| Crystal | System | Functional | Rise of the MoF3S (at 37.46 fs) [Å] | Rise of the MoF3S (at 83.23 fs) [Å] | Rise of the MoF3S (at 158.42 fs) [Å] |
|---|---|---|---|---|---|
| single-layer MoS2 loaded with 2.9 nm⁻² of added F | recoil ejection of MoF3S from the surface, T = 0 K, supercell area 1.40 nm², one trajectory following a 2.295 eV outward normal recoil of the whole MoF3S species, with its Mo atom 1.57 Å deeper than the topmost atom and 1 Mo–S bond to the surface | r²SCAN molecular dynamics | 0.540 | 1.03 | 1.51 |